Simulation summary

compound  space group  method  ΔE_hull [meV per atom]  E_coh [eV/atom]  crystallographic density D_x [g/cm3]  formation energy E_f calculated with spin–orbit coupling (SOC) [eV/atom]
monoclinic TiPtS4  C2/m  r2SCAN+rVV10  81  4.79  5.29  -0.901